Relaxed structures from a DFT study of the Ga vacancy at the As core of the Frank partial of vacancy type in GaAs (F-43m)

They can include metastable forms and reference structures, such as a clean host or a free molecule. Learned potentials proposed many of the starting structures, and made any amorphous part.

The defect in the dipole's cell (As308Ga307, charge +1), relaxed in r2SCAN:
615
Lattice="21.3215 -21.2769 -1.8854 20.0624 21.2769 1.9412 0 0 16.0337" pbc="T T T"
Ga 26.285 -11.037 0.036
As 26.291 -8.58 0.034
Ga 21.703 -7.757 0.048
Ga 28.54 -7.616 0.012
As 33.071 -7.456 0.035
Ga 7.885 -6.619 0.047
As 21.712 -5.311 0.044
As 28.514 -5.207 0.022
As 14.87 -4.991 0.044
Ga 24.013 -4.543 0.036
Ga 17.212 -4.351 0.047
As 7.958 -4.133 0.036
Ga 30.557 -3.882 0.037
Ga 10.345 -3.635 -0.006
Ga 3.36 -2.952 0.04
As 24.104 -2.109 0.032
Ga 29.546 -1.698 0.036
Ga 19.586 -1.178 0.049
Ga 26.368 -1.225 0.021
As 19.105 -18.343 0.096
Ga 21.491 -17.579 0.102
As 21.58 -15.116 0.078
Ga 23.936 -14.335 0.07
Ga 16.944 -14.105 0.079
As 23.967 -11.873 0.054
As 17 -11.639 0.069
Ga 19.346 -10.953 0.064
Ga 12.429 -10.414 0.08
As 19.381 -8.502 0.056
As 12.449 -7.958 0.092
Ga 14.821 -7.422 0.053
Ga 35.276 -6.264 0.056
As 35.283 -3.737 0.053
Ga 37.642 -2.853 0.06
As 17.274 -1.928 0.064
As 3.504 -0.467 0.058
As 37.712 -0.356 0.055
Ga 9.46 7.571 1.804
As 14.086 7.644 1.935
As 9.531 10.029 1.881
Ga 11.685 11.333 1.919
As 27.472 -11.784 2.048
Ga 29.689 -10.627 2.026
As 29.764 -8.164 2.035
Ga 25.152 -7.766 2.04
Ga 31.896 -6.786 2.045
As 25.153 -5.315 2.038
Ga 20.615 -4.458 2.049
Ga 27.413 -4.387 2.026
As 31.891 -4.276 2.042
Ga 13.73 -4.101 2.006
As 4.518 -3.827 2.039
Ga 6.907 -3.15 2.04
As 27.729 -1.956 2.029
As 13.678 -1.677 2.009
Ga 23 -1.249 2.041
Ga 16.084 -1.089 2.019
As 7.186 -0.636 2.043
As 34.067 -0.308 2.044
Ga 4.814 0.328 2.035
Ga 31.875 0.992 2.032
As 22.986 1.178 2.039
Ga 25.296 1.955 2.03
Ga 18.479 2.086 2.033
As 4.97 2.827 2.027
As 32.155 3.475 2.023
Ga 34.54 4.029 2.027
As 25.298 4.361 2.023
Ga 27.644 4.927 2.021
Ga 20.823 5.303 2.026
As 7.351 6.191 1.956
As 34.65 6.516 2.016
As 27.722 7.361 2.008
As 20.841 7.742 1.996
Ga 30.101 7.861 2.011
Ga 23.158 8.484 1.999
Ga 16.331 8.578 1.973
As 30.122 10.32 2.003
As 23.192 10.93 1.986
As 16.307 11.02 1.956
Ga 25.534 11.616 1.993
Ga 18.613 11.864 1.969
As 25.579 14.069 1.984
As 18.641 14.32 1.96
Ga 20.981 15.105 1.972
As 21.051 17.565 1.965
As 22.679 -18.406 2.111
Ga 17.937 -17.493 2.099
As 25.115 -15.144 2.078
As 18.061 -15.013 2.084
Ga 20.421 -14.279 2.083
Ga 27.454 -14.283 2.053
As 20.479 -11.815 2.069
As 13.547 -11.339 2.074
Ga 22.814 -11.045 2.06
Ga 15.9 -10.725 2.075
As 22.842 -8.587 2.051
As 15.927 -8.274 2.072
As 8.961 -7.561 2.059
Ga 18.274 -7.629 2.06
Ga 11.313 -6.979 2.069
As 18.301 -5.19 2.061
As 11.337 -4.49 2.094
Ga 34.058 -2.937 2.051
As 20.692 -2.02 2.051
Ga 38.952 0.454 2.057
As 16.169 1.308 2.086
Ga 7.375 3.619 2.06
As 18.528 4.514 2.05
Ga 13.945 5.258 2.205
As 11.541 4.747 2.635
As 12.618 1.57 3.103
As 10.836 6.91 3.686
Ga 12.895 8.288 3.918
As 12.892 10.717 3.931
As 15.152 14.249 3.948
As 26.284 -8.579 4.048
As 12.449 -7.937 4.05
Ga 28.517 -7.584 4.031
As 33.077 -7.469 4.048
As 28.502 -5.186 4.037
Ga 24.016 -4.546 4.044
Ga 30.557 -3.88 4.043
Ga 3.36 -2.955 4.036
As 24.105 -2.112 4.047
As 17.22 -1.896 4.035
Ga 29.546 -1.697 4.019
Ga 19.543 -1.165 4.031
Ga 26.371 -1.23 4.043
As 3.507 -0.471 4.015
Ga 1.164 0.398 4.005
As 30.535 0.5 4.04
Ga 35.36 0.513 4.041
As 26.398 1.15 4.042
Ga 21.839 2.021 4.03
Ga 14.831 2.107 3.997
As 35.617 3.046 4.036
Ga 3.746 3.656 4.013
As 28.734 4.119 4.044
As 21.907 4.454 4.036
Ga 31.122 4.478 4.04
Ga 24.217 5.194 4.042
As 31.209 6.937 4.02
Ga 33.573 7.477 4.023
As 24.268 7.624 4.003
As 17.431 7.771 3.993
Ga 26.609 8.277 3.99
Ga 19.729 8.584 4.002
As 26.642 10.713 3.991
As 19.749 11.032 3.98
Ga 29.015 11.251 4.002
Ga 15.133 11.773 3.958
Ga 22.076 11.799 3.988
As 22.126 14.256 3.977
Ga 24.479 14.975 3.989
Ga 17.47 15.129 3.961
As 17.507 17.598 3.953
Ga 19.876 18.4 3.964
As 19.973 20.877 3.957
As 19.107 -18.345 4.108
Ga 21.493 -17.583 4.116
As 21.579 -15.12 4.091
Ga 23.933 -14.34 4.084
Ga 16.943 -14.11 4.086
As 23.961 -11.876 4.067
As 17.001 -11.644 4.076
Ga 19.347 -10.953 4.072
Ga 26.274 -11.038 4.053
Ga 12.437 -10.395 4.063
As 19.382 -8.502 4.064
Ga 21.705 -7.757 4.056
Ga 14.807 -7.352 4.064
Ga 7.861 -6.628 4.064
Ga 35.278 -6.265 4.062
As 21.715 -5.311 4.052
As 14.828 -4.901 4.054
Ga 17.185 -4.318 4.054
As 7.905 -4.152 4.069
As 35.284 -3.738 4.053
Ga 37.642 -2.851 4.068
Ga 12.636 -0.595 4.101
As 37.712 -0.355 4.06
As 19.529 1.265 4.064
As 8.549 2.626 4.087
As 15.159 4.484 4.118
Ga 17.419 5.338 4.054
Ga 10.268 -3.619 4.19
Ga 8.227 0.132 4.179
Ga 11.043 3.006 4.308
As 10.331 -1.195 4.822
Ga 28.613 1.828 4.798
Ga 9.555 7.324 5.817
As 9.6 9.874 5.847
As 7.342 6.151 5.92
Ga 11.686 11.311 5.935
As 27.487 -11.801 6.045
Ga 29.715 -10.665 5.968
As 29.775 -8.188 6.009
Ga 31.894 -6.782 6.043
As 25.154 -5.311 6.049
Ga 27.413 -4.38 6.045
As 31.892 -4.269 6.048
As 4.471 -3.847 6.05
As 20.649 -2.022 6.044
As 27.747 -1.952 6.044
Ga 22.965 -1.257 6.041
Ga 31.934 0.871 6.042
As 22.929 1.17 6.031
Ga 25.213 1.914 6.029
Ga 18.349 2.115 6.048
As 4.946 2.826 6.019
As 32.152 3.412 6.032
Ga 7.365 3.608 6.046
Ga 34.526 4.019 6.038
As 25.338 4.343 6.027
Ga 27.669 5.062 6.025
Ga 20.804 5.295 6.043
As 34.647 6.508 6.03
As 13.986 7.523 5.951
As 27.708 7.46 6.014
As 20.854 7.736 6.001
Ga 30.104 7.885 6.017
Ga 16.244 8.515 5.988
Ga 23.167 8.484 6.006
As 30.131 10.34 6.01
As 23.189 10.925 5.994
As 16.283 10.978 5.967
Ga 25.534 11.589 6.001
Ga 18.593 11.844 5.98
As 25.566 14.044 5.996
As 18.631 14.306 5.968
Ga 20.973 15.098 5.977
As 21.049 17.561 5.968
As 22.691 -18.405 6.126
Ga 17.935 -17.493 6.107
As 25.133 -15.145 6.087
As 18.058 -15.013 6.093
Ga 20.418 -14.278 6.091
Ga 27.488 -14.306 6.063
As 20.477 -11.815 6.077
As 13.535 -11.315 6.08
Ga 22.811 -11.043 6.07
Ga 15.894 -10.723 6.072
As 22.842 -8.585 6.061
As 15.919 -8.272 6.058
Ga 25.15 -7.761 6.052
As 8.971 -7.57 6.064
Ga 18.265 -7.625 6.062
Ga 11.354 -7.088 6.078
As 18.286 -5.188 6.055
As 11.405 -4.658 6.086
Ga 20.601 -4.458 6.05
Ga 13.731 -3.985 6.063
Ga 6.834 -3.159 6.074
Ga 34.074 -2.952 6.058
As 13.823 -1.537 6.06
Ga 16.174 -1.015 6.058
As 6.913 -0.63 6.111
As 34.127 -0.338 6.054
Ga 4.659 0.345 6.051
Ga 38.962 0.451 6.067
As 16.009 1.384 6.066
As 18.501 4.537 6.074
Ga 13.887 5.076 6.103
As 12.09 3.44 6.447
As 10.373 -1.178 7.344
Ga 28.61 1.83 7.271
As 10.704 6.863 7.878
As 12.875 10.665 7.945
Ga 28.541 -7.616 8.029
As 28.515 -5.207 8.039
As 14.84 -4.944 8.041
Ga 24.01 -4.542 8.049
Ga 10.275 -3.608 7.987
As 24.097 -2.108 8.042
Ga 26.363 -1.225 8.033
Ga 8.331 0.22 7.984
As 30.53 0.502 8.039
As 26.393 1.155 8.023
As 19.552 1.262 8.016
Ga 21.854 2.019 8.037
As 35.617 3.042 8.043
Ga 3.767 3.656 8.023
As 28.732 4.124 8.013
As 21.919 4.452 8.038
Ga 31.122 4.481 8.02
Ga 24.225 5.193 8.015
As 31.208 6.94 8.02
Ga 33.569 7.494 8.027
As 24.267 7.623 8.015
As 17.445 7.783 7.987
Ga 12.828 8.205 7.951
Ga 26.608 8.275 8.035
Ga 19.74 8.587 7.995
As 26.638 10.708 8.016
As 19.75 11.033 7.985
Ga 29.009 11.249 8.013
Ga 15.112 11.757 7.963
Ga 22.074 11.795 7.995
As 15.145 14.243 7.957
As 22.113 14.249 7.986
Ga 24.461 14.961 7.993
Ga 17.467 15.127 7.968
As 17.509 17.599 7.961
Ga 19.883 18.403 7.972
As 19.999 20.881 7.967
As 19.106 -18.344 8.114
Ga 21.492 -17.58 8.12
As 21.581 -15.117 8.095
Ga 23.936 -14.336 8.086
Ga 16.943 -14.102 8.093
As 23.968 -11.873 8.071
As 16.999 -11.635 8.079
Ga 26.286 -11.038 8.052
Ga 19.345 -10.95 8.077
Ga 12.428 -10.403 8.095
As 26.292 -8.581 8.051
As 19.379 -8.499 8.066
As 12.445 -7.945 8.104
Ga 21.701 -7.754 8.062
As 33.072 -7.455 8.055
Ga 14.81 -7.381 8.058
Ga 7.864 -6.637 8.065
Ga 35.277 -6.263 8.074
As 21.709 -5.308 8.053
Ga 17.188 -4.324 8.059
As 7.915 -4.166 8.055
Ga 30.558 -3.882 8.053
As 35.284 -3.737 8.071
Ga 3.356 -2.952 8.057
Ga 37.644 -2.853 8.078
As 17.236 -1.905 8.066
Ga 29.546 -1.699 8.054
Ga 19.551 -1.168 8.06
Ga 12.7 -0.573 8.062
As 3.499 -0.468 8.081
As 37.715 -0.357 8.074
Ga 1.161 0.399 8.05
Ga 35.362 0.511 8.067
As 8.581 2.83 8.074
As 15.108 4.527 8.139
Ga 17.382 5.357 8.084
Ga 14.95 2.122 8.186
Ga 10.72 4.364 8.226
As 12.593 1.762 8.836
Ga 9.463 7.577 9.825
As 9.531 10.033 9.905
Ga 11.686 11.335 9.938
Ga 29.686 -10.623 10.045
Ga 27.411 -4.385 10.04
As 27.726 -1.954 10.041
Ga 31.874 0.993 10.048
As 22.992 1.179 10.038
Ga 25.3 1.955 10.039
Ga 18.524 2.1 10.046
As 4.974 2.824 10.047
As 32.155 3.476 10.04
Ga 34.54 4.029 10.043
As 25.298 4.362 10.039
Ga 27.644 4.929 10.038
Ga 20.827 5.307 10.042
As 7.355 6.191 9.973
As 34.649 6.517 10.032
As 27.722 7.362 10.024
As 14.089 7.657 9.954
As 20.844 7.745 10.012
Ga 30.101 7.865 10.027
Ga 23.159 8.483 10.016
Ga 16.335 8.585 9.985
As 30.123 10.324 10.018
As 23.188 10.926 10.003
As 16.308 11.026 9.973
Ga 25.527 11.607 10.009
Ga 18.614 11.867 9.986
As 25.563 14.055 10
As 18.64 14.322 9.977
Ga 20.98 15.106 9.989
As 21.049 17.565 9.983
As 22.683 -18.406 10.13
Ga 17.936 -17.492 10.115
As 25.115 -15.146 10.095
As 18.06 -15.012 10.098
Ga 20.42 -14.278 10.098
Ga 27.453 -14.284 10.066
As 20.477 -11.814 10.082
As 27.472 -11.784 10.066
As 13.546 -11.338 10.086
Ga 22.813 -11.044 10.074
Ga 15.898 -10.721 10.082
As 22.841 -8.585 10.065
As 15.923 -8.269 10.069
As 29.763 -8.16 10.055
Ga 25.151 -7.765 10.055
As 8.96 -7.565 10.074
Ga 18.271 -7.628 10.07
Ga 11.309 -6.966 10.08
Ga 31.895 -6.784 10.063
As 25.151 -5.314 10.051
As 18.298 -5.19 10.059
As 11.327 -4.478 10.085
Ga 20.612 -4.456 10.059
As 31.891 -4.275 10.059
Ga 13.732 -4.111 10.053
As 4.512 -3.83 10.059
Ga 6.9 -3.158 10.059
Ga 34.059 -2.936 10.068
As 20.685 -2.019 10.052
As 13.71 -1.713 10.052
Ga 22.995 -1.248 10.052
Ga 16.085 -1.075 10.062
As 7.189 -0.644 10.067
As 34.066 -0.307 10.061
Ga 4.821 0.324 10.059
Ga 38.955 0.453 10.078
As 16.259 1.315 10.056
Ga 7.38 3.618 10.063
As 18.538 4.526 10.059
Ga 13.977 5.266 10.163
As 11.561 4.746 10.64
As 12.734 1.502 11.396
As 10.84 6.899 11.705
Ga 12.892 8.286 11.934
Ga 28.513 -7.58 12.048
As 17.251 -1.923 12.043
Ga 29.544 -1.696 12.036
As 3.524 -0.472 12.044
Ga 1.174 0.398 12.03
Ga 21.885 2.021 12.046
Ga 15.028 2.128 11.96
Ga 3.75 3.654 12.028
As 31.208 6.938 12.036
Ga 33.573 7.478 12.038
As 24.271 7.625 12.02
As 17.438 7.779 12.008
Ga 26.611 8.278 12.007
Ga 19.735 8.588 12.018
As 12.892 10.715 11.951
As 26.641 10.712 12.007
As 19.749 11.035 11.997
Ga 29.015 11.25 12.02
Ga 15.133 11.772 11.976
Ga 22.077 11.799 12.004
As 15.152 14.249 11.967
As 22.123 14.256 11.995
Ga 24.476 14.972 12.006
Ga 17.47 15.129 11.98
As 17.508 17.598 11.972
Ga 19.877 18.4 11.984
As 19.977 20.877 11.982
As 19.107 -18.344 12.124
Ga 21.493 -17.582 12.132
As 21.578 -15.119 12.106
Ga 23.932 -14.339 12.1
Ga 16.942 -14.11 12.1
As 23.958 -11.875 12.083
As 17 -11.644 12.086
Ga 19.346 -10.954 12.086
Ga 26.271 -11.036 12.068
Ga 12.436 -10.4 12.077
As 26.281 -8.577 12.064
As 19.381 -8.503 12.075
As 12.45 -7.943 12.058
Ga 21.704 -7.757 12.07
As 33.076 -7.468 12.066
Ga 14.818 -7.392 12.082
Ga 7.863 -6.633 12.079
Ga 35.278 -6.265 12.08
As 21.714 -5.311 12.062
As 28.498 -5.182 12.053
As 14.853 -4.953 12.066
Ga 24.016 -4.545 12.059
Ga 17.203 -4.343 12.068
As 7.912 -4.155 12.086
Ga 30.555 -3.879 12.059
As 35.283 -3.738 12.071
Ga 3.363 -2.956 12.056
Ga 37.641 -2.852 12.086
As 24.106 -2.11 12.057
Ga 19.569 -1.176 12.052
Ga 26.371 -1.229 12.057
Ga 12.711 -0.783 12.111
As 37.71 -0.355 12.078
As 30.533 0.502 12.057
Ga 35.359 0.514 12.058
As 26.395 1.152 12.058
As 19.591 1.254 12.057
As 8.581 2.634 12.102
As 35.616 3.046 12.052
As 28.734 4.119 12.061
As 15.169 4.508 12.117
As 21.913 4.454 12.054
Ga 31.122 4.479 12.056
Ga 24.221 5.196 12.061
Ga 17.434 5.348 12.061
Ga 10.283 -3.65 12.199
Ga 8.261 0.143 12.19
Ga 11.067 3.08 12.389
Ga 28.61 1.829 12.816
As 10.382 -1.222 12.853
Ga 9.55 7.328 13.825
As 7.341 6.154 13.935
As 9.597 9.875 13.864
Ga 29.711 -10.662 13.983
As 29.773 -8.186 14.025
As 16.138 1.324 14
Ga 18.47 2.107 14.048
As 4.958 2.827 14.036
As 32.152 3.412 14.049
As 25.34 4.343 14.046
Ga 27.671 5.063 14.043
As 34.647 6.508 14.045
As 13.979 7.509 13.966
As 27.708 7.46 14.032
As 20.856 7.735 14.018
Ga 30.104 7.882 14.035
Ga 16.24 8.506 14
Ga 23.17 8.484 14.023
As 30.13 10.336 14.027
As 23.19 10.925 14.011
As 16.281 10.971 13.985
Ga 11.685 11.312 13.953
Ga 25.534 11.588 14.018
Ga 18.591 11.84 13.997
As 25.567 14.044 14.013
As 18.63 14.303 13.987
Ga 20.973 15.097 13.996
As 21.051 17.56 13.988
As 22.692 -18.403 14.141
Ga 17.934 -17.491 14.123
As 25.132 -15.144 14.102
As 18.057 -15.011 14.109
Ga 20.417 -14.277 14.107
Ga 27.485 -14.305 14.08
As 20.475 -11.813 14.093
As 27.485 -11.8 14.061
As 13.536 -11.319 14.095
Ga 22.809 -11.042 14.086
Ga 15.898 -10.739 14.091
As 22.84 -8.584 14.077
As 15.928 -8.294 14.08
Ga 25.149 -7.76 14.069
As 8.972 -7.576 14.081
Ga 18.273 -7.639 14.081
Ga 11.357 -7.119 14.094
Ga 31.892 -6.78 14.06
As 25.152 -5.31 14.066
As 18.301 -5.203 14.072
As 11.415 -4.688 14.1
Ga 20.614 -4.466 14.069
Ga 27.411 -4.378 14.062
As 31.889 -4.267 14.064
Ga 13.76 -4.122 14.092
As 4.484 -3.841 14.07
Ga 6.854 -3.159 14.09
Ga 34.073 -2.951 14.075
As 20.67 -2.031 14.064
As 27.746 -1.95 14.061
As 13.885 -1.673 14.09
Ga 22.982 -1.259 14.061
Ga 16.24 -1.081 14.082
As 6.977 -0.625 14.142
As 34.126 -0.337 14.07
Ga 4.692 0.344 14.077
Ga 38.96 0.452 14.083
Ga 31.933 0.872 14.058
As 22.941 1.168 14.06
Ga 25.222 1.914 14.054
Ga 7.375 3.611 14.057
Ga 34.525 4.019 14.054
As 18.502 4.532 14.089
Ga 13.868 5.058 14.092
Ga 20.809 5.295 14.061
As 12.199 3.32 14.547
Ga 28.612 1.83 15.29
As 10.485 -1.17 15.383
As 10.699 6.851 15.882
As 12.881 -0.436 15.975
Ga 8.353 0.291 16.03
As 26.396 1.155 16.049
Ga 3.768 3.658 16.038
As 28.733 4.124 16.031
Ga 31.123 4.479 16.037
Ga 24.226 5.193 16.033
As 31.208 6.938 16.038
Ga 33.569 7.49 16.043
As 24.267 7.623 16.033
As 17.436 7.772 16.003
Ga 12.826 8.196 15.967
Ga 19.738 8.579 16.012
As 12.874 10.657 15.961
As 26.637 10.707 16.033
As 19.748 11.027 16.003
Ga 29.008 11.242 16.031
Ga 15.111 11.753 15.98
Ga 22.075 11.793 16.012
As 15.145 14.239 15.974
As 22.117 14.249 16.004
Ga 24.468 14.964 16.011
Ga 17.466 15.125 15.986
As 17.509 17.597 15.978
Ga 19.882 18.402 15.989
As 19.998 20.88 15.984
Ga 1.163 0.401 16.061
As 30.532 0.501 16.056
Ga 35.36 0.512 16.082
As 19.566 1.253 16.058
Ga 21.868 2.018 16.069
Ga 15.316 2.2 16.071
As 8.601 2.867 16.097
As 35.616 3.043 16.059
As 21.919 4.45 16.058
Ga 17.388 5.343 16.11
Ga 26.607 8.273 16.054
Ga 10.782 4.374 16.242
As 15.058 4.556 16.168
